Computed values

hexagonal Nb3Te4 (#176) / DFT (r2SCAN) / magnetic moment: 0.00 μB per atom
rhombohedral Y2Co15Ga2 (#166) / DFT (r2SCAN) / magnetic moment: 1.25 μB per atom